First-principles data

1. C interstitial at the asymmetric Σ27 (1 -4 1)/(-11 -4 5) grain boundary in fcc Rh (35.4° misorientation), site ranked 67 of 129 from the most stable by a learned potential, 1.09 solute atoms per nm²: r2SCAN meta-GGA (remark: not checked against measurements) segregation energy from its most stable site in bulk Rh (negative if bound) -0.09 eV
2. C diffusion along the coincidence interface of Rh(111) with O-terminated α-quartz SiO2(0001), matched at 13:4 surface cells, rotated by 13.9°, SiO2 strained by -1.5% and -1.5%: GGA-PBEsol (remark: the same calculation in r2SCAN missed its lab check; an idealized interface) segregation energy from its most stable site in bulk Rh (negative if bound) -0.73 eV